First-principles data

DFT-r2SCAN run on titanium niobium sulfide (Ti4NbS8) in R-3m finished: plasma frequency ωp = 3.02 eV, √⟨v_F²⟩ = 3.59 ×10⁵ m/s, figure of merit ρ0λ = 22.1 ×10⁻¹⁶ Ω m², minimum unscreened plasma frequency = 3.01 eV, maximum plasma frequency = 3.02 eV, resistivity × MFP along the best axis = 21.2 ×10⁻¹⁶ Ω m²